Computed values

Crystal, Symmetry, Theory, ε∞, Ionic dielectric constant, RI, Optical birefringence, Electronic zero-frequency reflectivity R(0), Electronic contribution to the polarizability [Å³ per formula unit]
triclinic CaZnFe(AsO4)2(O2), "P-1, #2", r²SCAN+U and HSE06, 3.49, 9.91, 1.87, 0.198, 0.092, 19.9